First-principles data

a learned potential predicts that Ti3Mn2CuO (Fd-3m) (pair: Cu Mn) has an energy cost of the most favorable two-atom site exchange from a machine learning interatomic potential, in cells relaxed by that potential and not by DFT of -1.32 eV and a lowest alternative site-ordering energy with the crystal as zero, by MLIP on cells optimised with the MLIP and not DFT (smallest cells, or any cell when clearly below zero) of -87 meV atom⁻¹.
a learned potential gives V33Cr3B16As6 (I4) (pair: Cr V) an energy cost of the most favorable two-atom site exchange from a machine learning interatomic potential, in cells relaxed by that potential and not by DFT of -0.02 eV and a lowest alternative site-ordering energy with the crystal as zero, by MLIP on cells optimised with the MLIP and not DFT (smallest cells, or any cell when clearly below zero) of 1 meV atom⁻¹.
a learned potential gives Mg2PdPt (I4/mmm) (pair: Pd Pt) an energy cost of the most favorable two-atom site exchange from a machine learning interatomic potential, in cells relaxed by that potential and not by DFT of 0.09 eV and a lowest alternative site-ordering energy with the crystal as zero, by MLIP on cells optimised with the MLIP and not DFT (smallest cells, or any cell when clearly below zero) of 7 meV atom⁻¹.
a learned potential gives V6NiGe (Pm-3) (pair: Ge Ni) an energy cost of the most favorable two-atom site exchange from a machine learning interatomic potential, in cells relaxed by that potential and not by DFT of -0.29 eV and a lowest alternative site-ordering energy with the crystal as zero, by MLIP on cells optimised with the MLIP and not DFT (smallest cells, or any cell when clearly below zero) of -20 meV atom⁻¹.